Simulation summary

According to transition-state theory on r2SCAN+rVV10, the reaction Mo(CO)6 → Mo(CO)5* + CO at a full inhibitor layer of butyltrihydroxysilane (bound by Si(nBu)(OH)3 + H* → SiC4H11O2* + H2O; 2.8 per nm²), less one molecule per cell, on amorphous SiO₂ film surface with an areal OH density of 4.1/nm² (at a gas pressure of 10 Pa, in a 1.45 nm² simulation cell) (remark: not checked against measurements; an unconfirmed saddle; one patch of a glass that a learned potential made; the slab has a lower form; with estimated vibrations) has a base-10 logarithm of the Arrhenius A factor for reaction from the adsorbed precursor state in s⁻¹ at 250 °C of 11.8 and a log10 of the rate constant from the adsorbed state in s⁻¹ at 250 °C of -0.9. At the transition-state theory on r2SCAN+rVV10 level, the reaction Hf(MeCp)2Me(OMe) → Hf(MeCp)2(OMe)* + Me* (Hf(MeCp)2Me(OMe) = methoxo(methyl)bis(methylcyclopentadienyl)hafnium) at a full inhibitor layer of pyridine (bound by pyridine → C5H4N* + ½ H2; 4.7 per nm²) on bare W(110) slab (at a gas pressure of 10 Pa, in a 1.48 nm² simulation cell) (remark: not checked against measurements; from a constrained structure, not a true saddle; with estimated vibrations) shows a base-10 logarithm of the Arrhenius A factor for reaction from the adsorbed precursor state in s⁻¹ at 250 °C of 9.7 and a log10 of the rate constant from the adsorbed state in s⁻¹ at 250 °C of -34.7. According to transition-state theory on r2SCAN+rVV10, the reaction HexSH → C6H13S* + H* (by S-H scission; HexSH = hexanethiol) on bare Ru(0001) slab (at a gas pressure of 10 Pa, in a 1.01 nm² simulation cell) (remark: this method missed its lab check on sticking probabilities; a lower path may exist; with estimated vibrations) has a base-10 logarithm of the Arrhenius A factor for reaction from the adsorbed precursor state in s⁻¹ at 250 °C of 12.8 and a log10 of the rate constant from the adsorbed state in s⁻¹ at 250 °C of 10.9. According to transition-state theory on r2SCAN+rVV10, the reaction BuCCH → C6H10* (in which the surface's Si-N bond parts; BuCCH = 1-hexyne) on a-Si₃N₄ with 4.3 NH₂/nm² and 4.3 NH/nm² (at a gas pressure of 10 Pa, in a 1.16 nm² simulation cell) (remark: this method missed its lab check on sticking probabilities; its edge-sharing tetrahedra may be unusually reactive; one patch of a glass that a learned potential made; the slab has a lower form; with estimated vibrations) has a base-10 logarithm of the Arrhenius A factor for reaction from the adsorbed precursor state in s⁻¹ at 250 °C of 12.1 and a log10 of the rate constant from the adsorbed state in s⁻¹ at 250 °C of -9.8. At the transition-state theory on r2SCAN+rVV10 level, the reaction O-H* + HfCp2Me2 → O-Hf(C5H5)Me2* + CpH (HfCp2Me2 = bis(cyclopentadienyl)dimethylhafnium) on TiN(111) with a full monolayer of O at the next-layer N lattice sites and 1/3 ML H bonded to O (at a gas pressure of 10 Pa, in a 0.93 nm² simulation cell) (remark: this method missed its lab check on sticking probabilities; a lower path may exist; a structure isn't fully relaxed; crowded by its periodic images; the path was followed in a higher electronic state; the saddle may be that of another motion; with estimated vibrations) shows a base-10 logarithm of the Arrhenius A factor for reaction from the adsorbed precursor state in s⁻¹ at 250 °C of 12.9 and a log10 of the rate constant from the adsorbed state in s⁻¹ at 250 °C of -3.8. According to transition-state theory on r2SCAN+rVV10, the reaction SiPh(OMe)3 → SiPh(OMe)2* + OMe* (SiPh(OMe)3 = trimethoxy(phenyl)silane) on amorphous Al₂O₃ film surface with an areal OH density of 7.2/nm² (at a gas pressure of 10 Pa, in a 2.22 nm² simulation cell) (remark: this method missed its lab check on sticking probabilities; one patch of a glass that a learned potential made; the slab has a lower form; with estimated vibrations) has a base-10 logarithm of the Arrhenius A factor for reaction from the adsorbed precursor state in s⁻¹ at 250 °C of 13.1 and a log10 of the rate constant from the adsorbed state in s⁻¹ at 250 °C of 2.2.